First-principles data

ScGa5N6 in P3m1, C substituting for N (site 2 of 6), 1 in 18 by HSE06 hybrid DFT → computed maximum gap around the Fermi energy 1.452 eV, computed energy gap between occupied and unoccupied states 1.452 eV, total spin moment m_s of the cell 1 Bohr magnetons, largest atomic spin magnetic moment 0.368 Bohr magnetons
(010) TiCo surface in Pnma, no. 62, 8.1 Å slab by SevenNet-l3i5 (machine-learned potential) → surface formation energy 1.7 J/m^2
(110) MoPt₂Ge₃ surface in Pmc2₁, no. 26, 10.1 Å slab by PET-MAD-S 1.6 (machine-learned potential) → surface formation energy 1.5 J/m^2
(001) Au₃Ag₂In₂ surface in C2/m, no. 12, 12.9 Å slab by r2SCAN meta-GGA → WF 4.7 eV
SrCa2N2 in P-3m1, (11-20) surface, 7.9 Å film by HSE06 hybrid DFT → surface formation energy 1.0 J/m^2
Sc₄PtCu₂Al in R-3m, no. 166 by MS-PBEl → DOS within ~0.4 eV of E_F 0.610 states/eV per atom
Y4SnC2Bi in P-6m2 by HISS → computed energy band gap 0.0 eV
AgCu₄AuSn₂ in Amm2, no. 38 by HSE06 hybrid DFT → DOS within ~0.4 eV of E_F 0.215 states/eV per atom
In₂Ga₃P₃S₃ in Pm, no. 6 by HSEsol → computed maximum gap around the Fermi energy 2.075 eV, computed energy gap between occupied and unoccupied states 2.075 eV
trirutile Ta₂VO₆ by GGA-PBEsol (remark: not the ground state) → computed energy band gap 0.0 eV
Sr₄Ag in Fdd2, no. 43 by r2SCAN meta-GGA (remark: doubtful: it includes the strain energy of another functional's geometry) → ΔE_f -0.1 eV atom⁻¹
Sr3Cu4Al2 in C2/m, (110) surface, 16.0 Å film by HISS → DOS within ~0.2 eV of E_F 0.496 states/eV per atom
RuAl₈ in I4/mmm, no. 139 by PET-OMat-S (machine-learned potential) → lowest ω_opt(Γ) (< 0 if imaginary) 106.9 cm⁻¹
α-arsenic telluride, Be at the As position (6-fold site), with 12.5% beryllium by mTASK → computed maximum gap around the Fermi energy 0.706 eV, computed energy gap between occupied and unoccupied states 0.000 eV [observed: undoped As2Te3 (C2/m): band gap 1.0 eV (298 K)]
(110) Sc₂AsSb surface in P4/mmm, no. 123, 8.4 Å slab by HISS+SOC → VBM depth below vacuum 4.4 eV
ScNiAl in P31m, neutral Ni vacancy (9-fold site), 27-atom cell, from the pure elements by HSE06 hybrid DFT (remark: doubtful: it includes the strain energy of another functional's geometry) → defect formation enthalpy ΔH_f 1.5 eV
double perovskite Ba₂YSbO₆, Sn at the Sb position, substitution level 1/4 by HSE06 hybrid DFT (remark: doubtful) → total spin moment m_s of the cell 1 Bohr magnetons
(100) Hg₃ZnSe₄ surface in I-42m, no. 121, 9.0 Å slab by GAM → VBM depth below vacuum 5.8 eV
(100) perovskite gadolinium nickelate surface in Pnma, no. 62, 10.9 Å slab by HSE06 hybrid DFT (remark: doubtful: the result may owe much to the strain of another method's geometry) → computed energy band gap 0.0 eV
strontium dithionate, Cl at the S position in a sheet, with 7.14% chlorine by GGA-PBEsol (remark: doubtful) → computed maximum gap around the Fermi energy 2.716 eV
Sc₆PAs₅ in C2/m, no. 12 by HISS → computed energy band gap 0.0 eV
HfTa₄Ti₃Si₄ in Amm2, no. 38 by r2SCAN meta-GGA → polycrystalline transverse sound velocity 3.640 km/s, Debye temperature Θ_D from the average sound velocity 475.1 K
pyrite-type CdSe₂ in Pa-3, no. 205 by DFT-LDA → volume 24 Å3/atom
(110) MnRu₅Al₄ surface in P4/mmm, no. 123, 4.2 Å slab by GGA-PBEsol → average nearest-neighbour interatomic distance 2.515 Å, geometric slab thickness excluding atomic radii 2.482 Å, minimum interatomic distance 2.444 Å